Computed values

1. the gas-phase ion-pair formation e⁻ + TiF2(NMe2)2 → TiF2(NMe2)⁺ + NMe2⁻ + e⁻: B2GP-PLYP-D3(BJ)//ωB97X-D3(BJ) (remark: not checked against measurements) reaction threshold energy from thermochemistry at 0 K 10.19 eV
2. the gas-phase dissociative ionization e⁻ + AlH(OtBu) → Al(OtBu) + H⁺ + 2 e⁻: CCSD(T)//ωB97X-D3(BJ) (remark: not checked against measurements) reaction threshold energy from thermochemistry at 0 K 15.01 eV
3. MoO2Cl⁻ formation by electron attachment to gas-phase MoO2HCl with loss of a neutral hydrogen atom: ωB97M-V//ωB97X-D3(BJ) (remark: not checked against measurements; a ground state's spin is unsure) reaction threshold energy from thermochemistry at 0 K 0.35 eV
4. gas-phase dissociative ionization e⁻ + Ti(CF3)(OMe)3 → Ti(OMe)3⁺ + CF3 + 2 e⁻: PBE0-D3(BJ)//ωB97X-D3(BJ) (remark: not checked against measurements) reaction threshold energy from thermochemistry at 0 K 9.10 eV